Calculated properties

orthorhombic In7Pb5 (Pmm2) | hybrid DFT (HSE06) | electronic DOS in a window of about ±0.4 eV centered on the Fermi energy 0.414 states/eV per atom
rhombohedral RuCoNi2Si8 (R-3m), at 3 GPa | DFT (r2SCAN) | electronic DOS in a window of about ±0.4 eV centered on the Fermi energy 0.240 states/eV per atom
orthorhombic Ru6Sn5P (Immm) | DFT (r2SCAN) | electronic DOS in a window of about ±0.4 eV centered on the Fermi energy 0.580 states/eV per atom
rhombohedral V6Ru7 (R-3m), +1.5% uniaxial strain along [0001], other dimensions held | DFT-PBEsol | electronic DOS in a window of about ±0.4 eV centered on the Fermi energy 1.069 states/eV per atom | E_strain 3.666 meV per atom | uniaxial normal stress (compression negative) 6.442 GPa
monoclinic RhSb3Se3S5 (Cm) | rSCAN | electronic DOS in a window of about ±0.4 eV centered on the Fermi energy 0.385 states/eV per atom
monoclinic HfZrB (P2/m) | DFT-PBEsol | electronic DOS in a window of about ±0.4 eV centered on the Fermi energy 0.619 states/eV per atom
monoclinic Hf2ZrSnTe6S2 (P2/m), on the lattice of Hf2TiSnTe6S2 | r2SCAN+rVV10 | electronic DOS in a window of about ±0.4 eV centered on the Fermi energy 0.239 states/eV per atom
monoclinic Zr4Ta2SiC4 (C2/m), at 8 GPa | v2-sregTM | electronic DOS in a window of about ±0.4 eV centered on the Fermi energy 0.325 states/eV per atom
orthorhombic FePd2 (Pnma) | DFT-PBEsol | electronic DOS in a window of about ±0.4 eV centered on the Fermi energy 0.870 states/eV per atom | degree of spin polarisation around E_F -57.36 % | maximum local spin moment 3.096 Bohr magnetons
monoclinic NbW2Mo8 (C2/m), -2.4% biaxial strain in the (010) plane | DFT-PBEsol | electronic DOS in a window of about ±0.4 eV centered on the Fermi energy 0.550 states/eV per atom | E_strain 31.70 meV per atom | average in-plane stress (tensile positive) -13.99 GPa
tetragonal UPdSb2 (P4/nmm) | BLYP | electronic DOS in a window of about ±0.4 eV centered on the Fermi energy 1.604 states/eV per atom | maximum local spin moment 1.901 Bohr magnetons
trigonal Au2SnBi (P-3m1) | r2SCAN+D3(BJ) | electronic DOS in a window of about ±0.4 eV centered on the Fermi energy 0.393 states/eV per atom
orthorhombic MgAgHg2Te4 (Ama2) | hybrid DFT (HSE06) | electronic DOS in a window of about ±0.4 eV centered on the Fermi energy 0.417 states/eV per atom
tetragonal ordered Hf0.5Ti0.5Ag5 (I4/mmm), -1% uniaxial strain along [001] | hybrid DFT (HSE06) | electronic DOS in a window of about ±0.4 eV centered on the Fermi energy 0.469 states/eV per atom | E_strain 0.250 meV per atom | uniaxial normal stress (compression negative) -0.548 GPa
Hf2Ti2In2AlGa (Pmm2) | hybrid DFT (HSE06) | electronic DOS in a window of about ±0.4 eV centered on the Fermi energy 0.497 states/eV per atom
Co6BSnPb (P42/mmc) | DFT (r2SCAN) | electronic DOS in a window of about ±0.4 eV centered on the Fermi energy 0.888 states/eV per atom | degree of spin polarisation around E_F -53.66 % | maximum local spin moment 1.401 Bohr magnetons
orthorhombic ZnTi2O4 (Cmcm) | mBEEF (remark: doubtful: the average over energy may be far from the value at the Fermi level itself, and can even change the other way) | electronic DOS in a window of about ±0.4 eV centered on the Fermi energy 0.423 states/eV per atom
trigonal TaWZr2S8 (P3m1) | DFT-PBEsol | electronic DOS in a window of about ±0.4 eV centered on the Fermi energy 0.316 states/eV per atom
tetragonal Mo2FePt9 (P4/mmm), on the lattice of Cr2FePt9 | r2SCAN+rVV10 | electronic DOS in a window of about ±0.4 eV centered on the Fermi energy 0.921 states/eV per atom | degree of spin polarisation around E_F 4.48 % | maximum local spin moment 3.562 Bohr magnetons
orthorhombic TiMo3Se6Te2 (Imm2), at 2 GPa | rev-vdW-DF2 | electronic DOS in a window of about ±0.4 eV centered on the Fermi energy 0.451 states/eV per atom
trigonal ZrVN2 (P3m1) | DFT-PBEsol | electronic DOS in a window of about ±0.4 eV centered on the Fermi energy 0.637 states/eV per atom
Sn3Pb3C4Ge2 (Pmm2), -3% uniaxial strain along [100], other dimensions held | WC | electronic DOS in a window of about ±0.4 eV centered on the Fermi energy 0.158 states/eV per atom
monoclinic Ni3ZnAg2Cu9 (Cm) | HISS | electronic DOS in a window of about ±0.4 eV centered on the Fermi energy 0.310 states/eV per atom
orthorhombic Al5Cd (Pmma) | r2SCAN+SOC | electronic DOS in a window of about ±0.4 eV centered on the Fermi energy 0.355 states/eV per atom
LaSb2 (P4/nmm) | DFT-PBEsol | electronic DOS in a window of about ±0.4 eV centered on the Fermi energy 0.659 states/eV per atom
Fe8Si (I4/mmm), spins ferromagnetic | DFT (r2SCAN) (remark: doubtful: it relaxed to a cell whose proportions differ from the given one's by over 8%) | electronic DOS in a window of about ±0.4 eV centered on the Fermi energy 0.641 states/eV per atom | degree of spin polarisation around E_F -45.31 % | maximum local spin moment 2.760 Bohr magnetons
trigonal In4Al2N3Sb3 (P3m1), at 0.5 GPa | r2SCAN+rVV10 | electronic DOS in a window of about ±0.4 eV centered on the Fermi energy 0.332 states/eV per atom
orthorhombic Co5Si (Cmmm), spins ferromagnetic | MGGAC | electronic DOS in a window of about ±0.4 eV centered on the Fermi energy 0.518 states/eV per atom | degree of spin polarisation around E_F -34.40 % | maximum local spin moment 1.704 Bohr magnetons
orthorhombic NiSe (Cmcm) | DFT (r2SCAN) | electronic DOS in a window of about ±0.4 eV centered on the Fermi energy 0.669 states/eV per atom | modulus of rigidity (Hill average) 23.06 GPa | polycrystalline Young's modulus (Hill) 65.19 GPa | Voigt-Reuss-Hill Poisson ratio ν_VRH 0.413 | v_L (polycrystal) 4.552 km/s | polycrystalline transverse sound velocity 1.752 km/s
orthorhombic NpAs2 (Cmce) | DFT (LDA) | electronic DOS in a window of about ±0.4 eV centered on the Fermi energy 2.035 states/eV per atom | degree of spin polarisation around E_F 81.80 % | maximum local spin moment 3.422 Bohr magnetons; vs measured: NpAs2 (P4/nmm): ordered moment 1.45 μB (single crystal, for Np, ferromagnetic phase below 18 K, moments along c, neutron diffraction)
orthorhombic V11Co (Immm), +1.2% uniaxial strain along [001] | DFT (r2SCAN) | electronic DOS in a window of about ±0.4 eV centered on the Fermi energy 1.241 states/eV per atom | E_strain 0.722 meV per atom | uniaxial normal stress (compression negative) 1.024 GPa
Mn2Pt10AsP (I4/mmm), spins alternating (101) planes | HISS | electronic DOS in a window of about ±0.4 eV centered on the Fermi energy 0.297 states/eV per atom | maximum local spin moment 4.569 Bohr magnetons | energy relative to the FM-initialized state 42.40 meV per Mn atom